gas-phase protolysis TaH(NH2)2Cp2 + NH3 → Ta(NH2)3Cp2 + H2 by ωB97X-D3(BJ) => Ta-H distance (reacting bond in the first reactant) 1.76 Å, Ta-H Mayer bond order (reacting bond in the first reactant) 0.91, Hirshfeld charge on the Ta in the first reactant 0.50 e, H-N distance (reacting bond in the second reactant) 1.01 Å, H-N Mayer bond order (reacting bond in the second reactant) 1.00